Computed values

r2SCAN+rVV10 predicts that AuScSi (P-6m2, no. 187) has an average 700–1350 nm optical absorption per particle volume for a small spherical nanoparticle in water of 3.0 μm² per μm³ and an average 400–700 nm optical absorption per particle volume for a small spherical nanoparticle in water of 11.5 μm² per μm³. r2SCAN predicts that AlCaCu4 (Cmmm, no. 65) has an average 700–1350 nm optical absorption per particle volume for a small spherical nanoparticle in water of 2.4 μm² per μm³ and an average 400–700 nm optical absorption per particle volume for a small spherical nanoparticle in water of 33.5 μm² per μm³. r2SCAN predicts that LiPtSn (F-43m, no. 216) has an average 700–1350 nm optical absorption per particle volume for a small spherical nanoparticle in water of 2.6 μm² per μm³ and an average 400–700 nm optical absorption per particle volume for a small spherical nanoparticle in water of 35.5 μm² per μm³. r2SCAN+rVV10 predicts that AuNTi2 MAX phase has an average 700–1350 nm optical absorption per particle volume for a small spherical nanoparticle in water of 4.5 μm² per μm³ and an average 400–700 nm optical absorption per particle volume for a small spherical nanoparticle in water of 15.6 μm² per μm³. PBEsol gives Ga5PdSr3 (P-62m, no. 189) (wavelength: 633, thickness: 10) an average 700–1350 nm optical absorption per particle volume for a small spherical nanoparticle in water of 7.8 μm² per μm³ and a mean interband contribution to Im ε between 800 and 2500 nm of 27.5. r2SCAN predicts that LuNi (Pnma) has an average 700–1350 nm optical absorption per particle volume for a small spherical nanoparticle in water of 4.8 μm² per μm³ and an average 400–700 nm optical absorption per particle volume for a small spherical nanoparticle in water of 16.9 μm² per μm³. PBEsol gives IrRh6Sc (Fm-3m, no. 225) (wavelength: 633, thickness: 10) an average 700–1350 nm optical absorption per particle volume for a small spherical nanoparticle in water of 1.9 μm² per μm³ and a mean interband contribution to Im ε between 800 and 2500 nm of 80.9. r2SCAN+rVV10 gives diyttrium carbide electride an average 700–1350 nm optical absorption per particle volume for a small spherical nanoparticle in water of 8.8 μm² per μm³ and an average 400–700 nm optical absorption per particle volume for a small spherical nanoparticle in water of 18.6 μm² per μm³.